Simulation summary

Compound	Symmetry	System	Functional	Remark	Result
HfO6Pb2Sn	P4/mmm	-	PBEsol	doubtful	harmonic mean of the directional hole effective masses 1.694 m_0
Ge2O8SiSn	Pm	-4.5% [010] uniaxial strain, lateral dimensions fixed	PBEsol	-	harmonic mean of the directional hole effective masses 1.332 m_0; uniaxial normal stress (compression negative) -26.28 GPa
MoSSe	P-6m2	-	PBE+D3(BJ)	-	harmonic mean of the directional hole effective masses 0.876 m_0
AuHO	Aem2	-0.8% biaxial strain in the (100) plane	optB86b-vdW	doubtful: the gap is so narrow that the bands may be inverted	harmonic mean of the directional hole effective masses 0.456 m_0
Li2NbO6Ta	R3	under 7.5 GPa pressure	PBE	-	harmonic mean of the directional hole effective masses 1.684 m_0
C6GeSi5	P3m1	uniaxial [11-20] strain of -3%	PBEsol	-	harmonic mean of the directional hole effective masses 0.572 m_0; E_strain 14.35 meV atom⁻¹; uniaxial normal stress (compression negative) -14.56 GPa
InGaO3	Cm	-	LDA	doubtful	harmonic mean of the directional hole effective masses 2.410 m_0
GeSi11	Pmm2	-	PBEsol	-	harmonic mean of the directional hole effective masses 0.210 m_0
BaCaTi2O6	Amm2	-1.5% biaxial strain in the (001) plane	LDA	doubtful	harmonic mean of the directional hole effective masses 1.292 m_0
ZrPtS4	P2/m	+0.75% biaxial strain in the (100) plane	vdW-DF2	-	harmonic mean of the directional hole effective masses 0.654 m_0
Li2PbGeS4	I-4	-	PBEsol	-	harmonic mean of the directional hole effective masses 0.920 m_0
AsB	P-6m2	-	GLLB-SC	-	harmonic mean of the directional hole effective masses 0.322 m_0
Al2LaLuO6	R32	-	PBEsol	-	harmonic mean of the directional hole effective masses 0.919 m_0
HgLi2SiTe4	I-42m	-	PBEsol	doubtful	harmonic mean of the directional hole effective masses 0.306 m_0
MgO4Zn3	P3m1	(0001) in-plane biaxial strain of -0.8%	WC	-	harmonic mean of the directional hole effective masses 0.630 m_0
Al5As3P2	R3m	-	PBEsol	-	harmonic mean of the directional hole effective masses 0.271 m_0